First-principles data

PBEsol gives MgPb2As2 [C2/m] a unit-cell edge length a of 7.102 Å, a lattice constant b of 4.113 Å, a unit-cell edge length c of 9.160 Å, a crystal density of 7.568 g/cm^3, a mean NN distance of 2.820 Å and a Pb–neighbour distance averaged over the 3 closest atoms of 2.839 Å.
PBEsol gives fluorite-type LuH2 [Fm-3m] a N(E) within ~0.4 eV of E_F of 0.191 states/eV per atom, an isotropically averaged Drude plasma energy of 5.145 eV and a mean ρ_0 × λ over crystal directions of 13.69 10⁻¹⁶ Ω m².
PET-OMat-S (machine-learned potential) gives Hf2Mo2CN2 [Imm2] (remark: without LO-TO splitting) a highest-frequency Γ mode without LO–TO splitting of 629 cm^-1.
r²SCAN gives Sr2Ru4Si3Ge [Amm2] (at 5 GPa) a N(E) within ~0.2 eV of E_F of 0.347 states/eV per atom.
HSE06 gives silver(III) oxide (Ag2O3) [Fdd2] (+1.5% axial strain in the [001] direction) a computed E_gap of 2.0 eV.
HSE06 predicts that SrTiF6 [Fm-3m] (on the lattice of SrGeF6) has a computed E_gap of 7.3 eV.
revTPSS gives In5AlAs2Sb4 [P3m1] (remark: doubtful: it includes the strain energy of another functional's geometry) a formation energy from the elements of -0.1 eV per atom.
LDA gives digallium pentatelluride (Ga2Te5) [Cmc21] an average electron effective mass of 0.29 m_0.
LDA gives LaYGaZn [F-43m] a computed E_gap of 0.0 eV.
r²SCAN gives ordered Cs0.4Li0.6At [C2/m] ((100)-plane biaxial strain: +3.6%) a strain-induced change in total energy of 4.728 meV/atom and a mean biaxial stress (tension positive) of 0.475 GPa.
vdW-DF2 predicts that GeSi6C [P-42m] has a N(E) within ~0.2 eV of E_F of 0.028 states/eV per atom.
HSE06 predicts that MnAlSi [I4/mmm] (in the MnGaSi lattice) (remark: without LO-TO splitting) has a highest-frequency Γ mode without LO–TO splitting of 522 cm^-1.
HISS predicts that HfNb2Au [P4/mmm] has a lowest Γ-point phonon frequency excluding acoustic modes (imaginary reported as negative) of 77.77 cm^-1.
r²SCAN gives Mg4GeSe3S2 [Cm] a mean atomic volume of 20 A^3/atom.
PET-OMAD-S (machine-learned potential) predicts that ordered Hf0.5Ti1.5P [I4mm] has a polycrystalline shear modulus in the Voigt-Reuss-Hill approximation of 76.13 GPa, a Hill Young's modulus E_H of 195.6 GPa, an elastic constant C11 of 211.1 GPa, an elastic constant C12 of 141.3 GPa, an elastic constant C13 of 89.11 GPa and an elastic constant C33 of 301.8 GPa.
OFR2 gives Pd3In [Pm-3m] a mean atomic volume of 16 A^3/atom.